Task: estimate the PET-OMat-S (machine-learned potential) result for NbCo3NiAg in R3m.
Answer: compression modulus 178 GPa

Task: estimate the PBEsol result for α-CTa2 in P-3m1.
Answer: calculated band gap Eg 0.0 eV
In experiments on it, the band gap is 0 eV (a metal, no gap).

Task: estimate the r²SCAN+D4 result for selenium incorporated on the carbon sublattice (6-fold site) in rhombohedral Al6C3N2 in R-3m (1 in 12) (remark: doubtful).
Answer: total magnetization of the cell 0.444 Bohr magnetons and maximum local spin moment 0.019 Bohr magnetons

Task: estimate the rVV10 result for strontium incorporated on the indium sublattice (site 1 of 2) in gamma-InSe (1 in 14) (remark: doubtful).
Answer: energy of substitution -1.5 eV